{"compound": "ZrMnBe2B2 (01-12)", "space_group": "P-3m1", "method": "r²SCAN", "surface energy γ [J m⁻²]": 2.51}
{"compound": "SmRu2B2 (010)", "space_group": "Fddd", "method": "r²SCAN", "surface energy γ [J m⁻²]": 2.11}
{"compound": "Ba4Mn2TaSbO11F (11-1)", "space_group": "Cm", "method": "r²SCAN", "surface energy γ [J m⁻²]": 0.90}
{"compound": "Nb2V4InSn (113)", "space_group": "P4/mmm", "method": "r²SCAN", "surface energy γ [J m⁻²]": 1.94}
{"compound": "Hf2MnCo (101)", "space_group": "P4/mmm", "method": "r²SCAN", "surface energy γ [J m⁻²]": 2.17}
{"compound": "MnFe2IrB2 (114)", "space_group": "I41md", "method": "r²SCAN", "surface energy γ [J m⁻²]": 2.33}
{"compound": "MnFe6In3GaTiO18 (01-12)", "space_group": "P3", "method": "r2SCAN+U", "surface energy γ [J m⁻²]": 1.28}
{"compound": "NaSrP (111)", "space_group": "Pnma", "method": "r²SCAN", "surface energy γ [J m⁻²]": 0.67}
{"compound": "As2TeSeS (102)", "space_group": "P21/m", "method": "r2SCAN+rVV10", "remark": "perhaps lowered by a distortion", "surface energy γ [J m⁻²]": 0.14}
{"compound": "wurtzite BeO", "space_group": "P63mc", "system": "(10-10) surface", "method": "r²SCAN", "surface energy γ [J m⁻²]": 1.57}
{"compound": "RbAgNiF6", "space_group": "F-43m", "system": "(100) surface", "method": "r2SCAN+U", "surface energy γ [J m⁻²]": 0.48}
{"compound": "TaMnAl", "space_group": "Imma", "system": "(013) surface", "method": "r²SCAN", "surface energy γ [J m⁻²]": 2.39}
{"compound": "Bi2FeCrO6 (bismuth iron chromium oxide)", "space_group": "R3", "system": "(01-12)-oriented surface", "method": "r2SCAN+U", "surface energy γ [J m⁻²]": 0.77}
{"compound": "LaYO3 (lanthanum yttrium oxide)", "space_group": "Ibca", "system": "(110)-oriented surface", "method": "r²SCAN", "surface energy γ [J m⁻²]": 1.05}
{"compound": "HfSe2S (001)", "space_group": "P21/m", "method": "r2SCAN+rVV10", "surface energy γ [J m⁻²]": 0.18}
{"compound": "Zn3TeSe2 (100)", "space_group": "I-4m2", "method": "r2SCAN+rVV10", "surface energy γ [J m⁻²]": 0.49}
{"compound": "HfFeGaH (102)", "space_group": "P4/nmm", "method": "PBEsol", "surface energy γ [J m⁻²]": 1.70}
{"compound": "Cs3AuO (cesium auride oxide)", "space_group": "P63/mmc", "system": "(21-30)-oriented surface", "method": "r²SCAN", "remark": "perhaps lowered by a distortion", "surface energy γ [J m⁻²]": 0.13}
{"compound": "NaAgF2 (11-28)", "space_group": "P63/mmc", "method": "r²SCAN", "surface energy γ [J m⁻²]": 0.53}
{"compound": "MgCrAs (111)", "space_group": "P4/nmm", "method": "r²SCAN", "surface energy γ [J m⁻²]": 0.80}
{"compound": "VRu3 (110)", "space_group": "Pm-3m", "method": "r²SCAN", "surface energy γ [J m⁻²]": 2.73}
{"compound": "NbO (niobium monoxide)", "space_group": "Pm-3m", "system": "(100)-oriented surface", "method": "r²SCAN", "surface energy γ [J m⁻²]": 1.67}
{"compound": "Cd2TeSe", "space_group": "P-4m2", "system": "(100) surface", "method": "r2SCAN+rVV10", "surface energy γ [J m⁻²]": 0.41}
{"compound": "orthorhombic zinc silicon nitride (210)", "space_group": "Pna21", "method": "r²SCAN", "remark": "may be polar", "surface energy γ [J m⁻²]": 2.31}